At the HSE06 hybrid DFT level, ordered Mg<sub>0.8</sub>Hg<sub>0.2</sub>Se (R3m, rhombohedral) shows a lattice thermal conductivity along the most conductive direction at 300 K from the Boltzmann transport equation with HSE06 of 6.50 W/m-K and a κ<sub>L</sub> enhancement of the isotopically pure crystal over natural abundance at 300 K in HSE06 of 5.0 %.